Computed values

rev-vdW-DF2 run on alpha-cristobalite SiO2 (101) surface carrying 4.9 × 10¹⁴ single silanols/cm², band of the bend of OH bonded to Si (mixed with the Si-O stretch of OH bonded to Si; motion of the slab's own bonds; 2 modes per cell) at the reacting site after the step O-MoOCl3* + H → O-MoOCl2* + HCl (earlier: MoOCl4 binds at O-H and loses Cl as HCl), 1.6 nm² surface cell (remark: such values missed their lab check in r2SCAN+rVV10; the product may have lower forms) finished: intensity-weighted mean harmonic frequency = 893 cm⁻¹